With PBEsol on HSE06 geometries, we obtain for the C$_{\mathrm{O}}$-V$_{\mathrm{O}}$ associate in baddeleyite (zirconium(IV) oxide) (charge +1, spin 1/2, on the O site with 4 Zr at a mean 2.21 Å and the O site with 3 Zr at a mean 2.09 Å, about C1 symmetry, nucleus: Zr with 6 O at 2.06 to 2.32 Å and 1 C at 2.39 Å, 2.39 Å from the atom with the most spin) (remark: this charge is never the stable one; the isotropic part is numerically unsure by about 3 MHz; the isotropic part lacks core polarization) an isotropic component of the ⁹¹Zr hyperfine tensor of -13.2 MHz.

With PBEsol on HSE06 geometries, we obtain for a N$_{\mathrm{O}}$ center in HfZrO$_4$ (hafnium zirconate) (Pc, monoclinic) (polar orthorhombic phase, Hf and Zr in alternate (001) planes, charge +2, spin 1/2, on the O site with 2 Hf and 1 Zr at a mean 2.11 Å, about C1 symmetry, nucleus: Zr with 7 O at 2.02 to 2.45 Å, 3.25 Å from the atom with the most spin) (remark: the isotropic part is numerically unsure by about 3 MHz; the isotropic part lacks core polarization) an isotropic component of the ⁹¹Zr hyperfine tensor of -15.0 MHz.